HSE06@PBE gives a chalcopyrite CdGeP2(110) slab (space group I-42d, no. 122) (t_film = 8.1 Å) a calculated minimum direct band gap of 1.713 eV. As measured, bulk CdGeP2 (I-42d) has a band gap of 1.8 eV (0 K).
SCAN predicts that In2Al3Ga3As8 (space group C2, no. 5) has an electron band mass of 0.07 mₑ.
r2SCAN predicts that the Cu_Pt defect in fcc Pt (substitution level 1/27) has a substitution energy E_sub of -0.56 eV.
r2SCAN predicts that a TaNb2N3(11-20) slab (space group P-6m2, no. 187) (t_film = 5.9 Å) has a work function φ of 4.25 eV.
PBE predicts that NbW2 (space group I4/mmm, no. 139) has a formation energy per atom of -0.06 eV per atom.
LDA gives a neutral In vacancy in wurtzite InN (space group P63mc) (36-atom cell, In-rich) (remark: doubtful: it includes the strain energy of another functional's geometry) a formation energy of 6.78 eV.
PBE predicts that the (110) surface of YCu (space group Pm-3m) (9.7 Å film) has a surface energy σ of 1.06 J/m^2.
vdW-DF predicts that a 2D sheet of Pd3P2S8 (space group P-3m1, no. 164) (2 ML) has a valence band maximum below the vacuum level of 6.18 eV.
PBEsol gives α-MoB2 (space group P6/mmm) a DOS near EF (about ±0.4 eV) of 0.482 states/eV per atom, a direction-averaged Drude plasma frequency of 8.283 eV, a ħω_p,ab of 7.920 eV, a ħω_p,c of 8.965 eV, a product of resistivity and electron mean free path, averaged over directions of 5.178 10⁻¹⁶ Ω m² and a ρλ figure of merit for basal-plane transport of 5.555 10⁻¹⁶ Ω m².
PBE+D3 predicts that the (11-20) surface of CdHgSTe (space group R3m) (6.6 Å film) has a calculated minimum direct band gap of 1.223 eV.
PBEsol predicts that a ZrPtSi2(010) slab (space group Pmc2_1, no. 26) (t_film = 20.8 Å) has a mean nearest-neighbour distance of 2.539 angstrom, a height difference between the highest and lowest nuclei in the film of 19.76 angstrom and a shortest interatomic distance of 2.446 angstrom.
PET-OMat-S (machine-learned potential) predicts that a NaBiSSe(11-20) slab (space group R3m, no. 160) (t_film = 8.2 Å) has a surface energy σ of 0.32 J/m^2.
r2SCAN+SOC gives Li4Ag2InBi (space group R3m, no. 160) a DOS near EF (about ±0.2 eV) of 0.242 states/eV per atom.
r2SCAN gives In2AlGaO6 (space group R3, no. 146) a directionally averaged hole effective mass (harmonic mean) of 1.714 mₑ, a GH of 93.32 GPa, an isotropic Young's modulus in the Voigt–Reuss–Hill (VRH) scheme of 240.4 GPa, an elastic stiffness c11 of 371.8 GPa, an elastic stiffness c12 of 166.2 GPa and an elastic stiffness c13 of 101.9 GPa.
r2SCAN predicts that CuAg3 (space group Pm-3m) has a DOS near EF (about ±0.4 eV) of 0.287 states/eV per atom, a GH of 40.14 GPa, an isotropic Young's modulus in the Voigt–Reuss–Hill (VRH) scheme of 107.8 GPa, an enthalpy of mixing ΔH_mix with respect to pure Fm-3m silver and Fm-3m copper of 90.46 meV atom⁻¹, an isotropic Poisson ratio (VRH) of 0.343 and an isotropic aggregate VP of 4.079 km s⁻¹.
r2SCAN predicts that C substituting for N (site 3 of 3) in Ti3Nb2N5 (space group C2/m) (1 in 15) has a DOS near EF (about ±0.4 eV) of 0.400 states/eV per atom.
PBEsol predicts that Sc3In2N5 (space group R-3m) has an a-axis length of 3.216 angstrom and a c lattice constant of 39.11 angstrom.
AM05 gives the neutral Pb_Se defect in Pb2SeTe (space group P-1, no. 2) (32-atom host supercell) a total spin moment per cell of 0.005 μ_B and a largest on-site spin moment of 0.000 μ_B.
PBE predicts that the Si_Al defect in In2AlN3 (space group P3m1, no. 156) (substitution level 1/4) (remark: doubtful: it includes the strain energy of another functional's geometry) has a substitution energy E_sub of 1.47 eV.
PBE predicts that a CuSn4(110) slab (space group Ccce, no. 68) (t_film = 8.3 Å) (remark: doubtful) has a DOS near EF (about ±0.2 eV) of 0.389 states/eV per atom.
WC predicts that La4MnFeCo2Si4 (space group I-42m, no. 121) has a DOS near EF (about ±0.4 eV) of 0.726 states/eV per atom.
PBE predicts that a HfTiO4(001) slab (space group P2/c, no. 13) (t_film = 7.7 Å) has a valence band maximum below the vacuum level of 6.08 eV.
PBE gives P substituting for S (site 2 of 2) in Ca2HfZrS6 (space group R3) (1 in 18) an a-axis length of 6.809 angstrom, a c lattice constant of 17.96 angstrom, a mean dopant-site bond length (CN = 4) of 2.837 angstrom and a ΔV_atom/V_atom of 0.621 %.
PBEsol predicts that the Zn_Al defect (6-fold site) in Al2O3 (space group R3m, no. 160) (substitution level 1/14) has a substitution energy E_sub of 5.38 eV.